Calculated properties

a ZnMnSiO4(110) slab (Cmcm) (terminated by half a plane of Mn, with 3 O beneath) was studied in r2SCAN+U, where its atom-projected moment m of the Mn atoms closest to the surface equals 3.90 μB.
an UP2S7(113) slab (Fddd) (terminated by half a plane of S, with S, half a plane of S and PS beneath) was studied in r2SCAN+rVV10, where its atom-projected moment m of the U atoms closest to the surface equals 0.04 μB.